DFT results

We ran r2SCAN+rVV10 on BiB4O9H3 in P-1 and found that its average Bi vibrational frequency ω_av is 103 cm^-1, its average H vibrational frequency ω_av is 1684 cm^-1, its average B vibrational frequency ω_av is 904 cm^-1 and its average O vibrational frequency ω_av is 533 cm^-1. We ran r²SCAN on ErMoO4F in P21/c (at 300 K) and found that its size of cubic forces relative to harmonic forces in per cent for classical thermal motion is 14, its percent of heat-carrying phonon scattering due to four-phonon processes is 14 and its percent of lattice heat conduction due to interband phonon tunneling is 13.